DFT results

With DD-RSH-CAM, we obtain for an Ar interstitial in wurtzite beryllium monoxide a distance from the Ar atom to its nearest neighbour, Be (charge 0) of 1.81 Å, a distance from the Ar atom to its nearest neighbour, Be (charge -2) of 2.00 Å and a distance from the Ar atom to its nearest neighbour, Be (charge -4) of 1.86 Å.